{"formula": "MoS2", "case": "sheet, -1.6% uniaxial strain in its plane, at right angles to a shortest lattice vector", "xc": "DFT (PBEsol)", "mean distance to the nearest neighbour [Å]": 2.378, "height between the outermost atoms [Å]": 3.131, "shortest distance from Mo to its first shell of neighbours [Å]": 2.378, "longest distance from Mo to its first shell of neighbours [Å]": 2.391, "transverse strain in the plane [%]": 0.395}
{"formula": "WMo3S8", "sg": "P-6m2", "case": "+1.5% uniaxial strain along [11-20], other dimensions held", "xc": "PBE+D3(BJ)", "mean distance to the nearest neighbour [Å]": 2.400, "shortest distance from Mo to its first shell of neighbours [Å]": 2.398, "longest distance from Mo to its first shell of neighbours [Å]": 2.408}
{"formula": "Pb2SnTiO6", "sg": "Pmm2", "case": "+4.5% shear strain between [100] and [001]", "xc": "DFT (PBE)", "mean distance to the nearest neighbour [Å]": 2.032, "shortest distance from Ti to its first shell of neighbours [Å]": 1.738, "longest distance from Ti to its first shell of neighbours [Å]": 1.738}
{"formula": "α-quartz GeO2", "sg": "No. 154", "xc": "DFT-LDA", "remark": "doubtful", "mean distance to the nearest neighbour [Å]": 1.741}
{"formula": "monoclinic B3InO6", "sg": "No. 5", "case": "keeping the BiB3O6 lattice", "xc": "DFT (PBE)", "mean distance to the nearest neighbour [Å]": 1.461, "mean distance from the In site to its 6 nearest neighbours [Å]": 2.353}
{"formula": "trigonal AsBiGa2", "sg": "No. 156", "case": "under uniaxial strain of +2% in the [1-100] direction, other dimensions fixed", "xc": "DFT (PBE)", "mean distance to the nearest neighbour [Å]": 2.594, "shortest distance from Ga to its first shell of neighbours [Å]": 2.524, "longest distance from Ga to its first shell of neighbours [Å]": 2.795}
{"formula": "CdZn3S2Te2", "sg": "Cmm2", "case": "+2% biaxial strain in the (010) plane, other dimensions held", "xc": "r2SCAN meta-GGA", "mean distance to the nearest neighbour [Å]": 2.499, "shortest distance from Cd to its first shell of neighbours [Å]": 2.599, "longest distance from Cd to its first shell of neighbours [Å]": 2.787}
{"formula": "tetragonal Ba2OPbSr", "sg": "No. 123", "case": "(001) biaxial strain, ε∥ = +3.6%, ε⊥ = 0", "xc": "DFT (PBE)", "mean distance to the nearest neighbour [Å]": 2.975, "shortest distance from Pb to its first shell of neighbours [Å]": 3.887, "longest distance from Pb to its first shell of neighbours [Å]": 4.033}
{"formula": "Sc2In2GaN5", "sg": "R3m", "case": "+1.5% biaxial strain in the (0001) plane, other dimensions held", "xc": "DFT-LDA", "mean distance to the nearest neighbour [Å]": 2.234, "shortest distance from In to its first shell of neighbours [Å]": 2.302, "longest distance from In to its first shell of neighbours [Å]": 2.323}
{"formula": "trigonal C3HfNbTa", "sg": "No. 156", "case": "keeping the VTaNbC3 lattice", "xc": "DFT-LDA", "mean distance to the nearest neighbour [Å]": 2.155, "mean distance from the Hf site to its 6 nearest neighbours [Å]": 2.189}
{"formula": "rock-salt NTi", "case": "(110) biaxial strain, ε∥ = +3%, ε⊥ = 0", "xc": "DFT-LDA", "mean distance to the nearest neighbour [Å]": 2.120, "shortest distance from N to its first shell of neighbours [Å]": 2.120, "longest distance from N to its first shell of neighbours [Å]": 2.151}
{"formula": "trigonal MoSnTe4", "sg": "No. 156", "xc": "rVV10", "remark": "doubtful", "mean distance to the nearest neighbour [Å]": 2.916, "lattice constant a [Å]": 3.880, "lattice constant c [Å]": 13.84}